PBE run on Ba2ScTaO6 [Pmm2] finished: lattice parameter a = 4.133 Å, unit-cell parameter b = 8.404 Å, unit-cell parameter c = 4.171 Å
LDA (VWN) run on trigonal iron thiogallate, nanosheet, 1 layer thick finished: density of states N(E) averaged over approximately E_F ± 0.2 eV = 0.654 states/eV per atom, spin polarization near E_F = -43.74 %, maximum site-projected spin moment = 3.169 μB
LDA run on SnGeSeTe [Pmc21], nanosheet, 4 monolayers (remark: doubtful) finished: electron affinity = 4.0 eV
AM05 run on MgCdZn2O4 [P3m1] finished: calculated maximum bandgap in the neighbourhood of the Fermi energy = 0.485 eV, calculated energy of the lowest unoccupied state relative to the highest occupied state = 0.485 eV
optB88-vdW run on SnGeHf2O6, nanosheet (remark: doubtful) finished: electron affinity = 2.4 eV
PBEsol run on BaSrHgBi2 [Ima2] finished: density of states N(E) averaged over approximately E_F ± 0.4 eV = 0.251 states/eV per atom, mixing energy relative to Ba2HgBi2 and Sr2HgBi2 in the Ibam structure = 7.380 meV/atom
MACE-MPA-0 (machine-learned potential) run on boron nitride, silicon-for-boron substitution (SiB) in a sheet, biaxially strained in plane by +1.6%, doped at 1 in 16 finished: substitution energy E_sub = 2.1 eV
r²SCAN+SOC run on D022 vanadium trialuminide [I4/mmm], silicon-for-aluminum substitution (Si(Al)) (site 1 of 2), on 1 of 27 sublattice sites (remark: doubtful: it includes the strain energy of another functional's geometry) finished: substitution energy E_sub = 0.4 eV
PBEsol run on ScInO3 [R3c] finished: B_0 = 180 GPa
PBE+D3 run on Ca2SnO4 [Pbam] finished: formation energy per atom = -2.5 eV/atom
SCAN run on copper germanium selenide (010) [Cc], 5.9 Å slab finished: vacuum work function = 5.5 eV
rev-vdW-DF2 run on Nb2WMoS8 [Pmm2], neutral molybdenum on the sulfur site (MoS) (site 2 of 4), calculated in a cell of 24 atoms finished: density of states N(E) averaged over approximately E_F ± 0.4 eV = 0.460 states/eV per atom